Calculated properties

SrPd2In(11-20) surface (space group R-3m, No. 166), film thickness 11.5 Å by r2SCAN+SOC → work function 3.63 eV
TiPo(10-10) surface (space group P63/mmc, No. 194), film thickness 12.9 Å by N12 → density of states within about 0.2 eV of the Fermi level 1.152 states/eV per atom